{"compound": "coesite (SiO2)", "space_group": "C2/c", "system": "Bi substituting for Si (site 2 of 2), 1 in 8", "method": "r2SCAN+rVV10", "remark": "doubtful: it includes the strain energy of another functional's geometry", "substitution energy [eV]": 7.77}
{"compound": "L12-ordered Au3Cu", "system": "point defect Ga_{Cu}, 1 in every 8 substituted", "method": "PBEsol", "substitution energy [eV]": -0.32}
{"compound": "Ti5Se4", "space_group": "I4/m", "system": "Fe substituting for Ti (12-fold site), 1 in 15", "method": "r2SCAN", "substitution energy [eV]": 0.81}
{"compound": "BaZnAl3 intermetallic", "space_group": "I4mm, no. 107", "system": "point defect Cd_{Al} (5-fold site), 1 in every 15 substituted", "method": "r2SCAN+SOC", "remark": "doubtful: it includes the strain energy of another functional's geometry", "substitution energy [eV]": 0.19}
{"compound": "YSc4In3N8 (yttrium scandium indium nitride)", "space_group": "Pm, no. 6", "system": "point defect P_{N} (site 5 of 8), 1 in every 16 substituted", "method": "r2SCAN+D3(BJ)-ATM", "substitution energy [eV]": 2.55}
{"compound": "SrBi2O4", "space_group": "C2/m", "system": "P substituting for O (site 2 of 4), 1 in 16", "method": "r2SCAN+rVV10", "substitution energy [eV]": 4.94}
{"compound": "Ga7P4As3", "space_group": "Cm, no. 8", "system": "point defect Ge_{As} (site 2 of 3), 1 in every 9 substituted", "method": "r2SCAN+rVV10", "substitution energy [eV]": 1.48}
{"compound": "ordered Cd0.5Hg0.5S0.5Se0.5", "space_group": "Pm, no. 6", "system": "point defect Zn_{Cd} (site 1 of 2), 1 in every 8 substituted", "method": "PBEsol", "remark": "doubtful: it includes the strain energy of another functional's geometry", "substitution energy [eV]": -0.20}
{"compound": "hafnium orthosilicate", "space_group": "I4_1/amd, no. 141", "system": "point defect Pd_{Hf}, 1 in every 8 substituted", "method": "HSE06", "remark": "doubtful: it includes the strain energy of another functional's geometry", "substitution energy [eV]": 13.62}
{"compound": "BaZn3Ga4 intermetallic", "space_group": "P4/mmm, no. 123", "system": "point defect Pb_{Ga}, 1 in every 16 substituted", "method": "r2SCAN", "substitution energy [eV]": 0.32}
{"compound": "Ta2W3 intermetallic", "space_group": "P4/mmm, no. 123", "system": "point defect Ti_{W} (site 3 of 4), 1 in every 24 substituted", "method": "r2SCAN", "substitution energy [eV]": 0.18}
{"compound": "Sc2GaAlN4", "space_group": "P2/m", "system": "Cd substituting for Al, 1 in 4", "method": "PET-MAD-S 1.6 (machine-learned potential)", "substitution energy [eV]": 5.11}
{"compound": "Ag4HgGe2S7", "space_group": "Cc, no. 9", "system": "point defect Au_{Ag} (site 2 of 4), 1 in every 8 substituted", "method": "AM05", "remark": "doubtful: it includes the strain energy of another functional's geometry", "substitution energy [eV]": 0.32}
{"compound": "tetragonal YC2", "space_group": "I4/mmm", "system": "Br substituting for C, 1 in 16", "method": "PBEsol", "substitution energy [eV]": 2.30}
{"compound": "MgAu3Cu intermetallic", "space_group": "C2/c, no. 15", "system": "point defect Sn_{Mg}, 1 in every 6 substituted", "method": "WC", "remark": "doubtful: it includes the strain energy of another functional's geometry", "substitution energy [eV]": 1.18}
{"compound": "Sr2Zn2As3 (strontium zinc arsenide)", "space_group": "C2/m, no. 12", "system": "point defect Hg_{Zn} (site 1 of 2), 1 in every 12 substituted", "method": "PET-MAD-S 1.6+D3(BJ) (machine-learned potential)", "substitution energy [eV]": 0.84}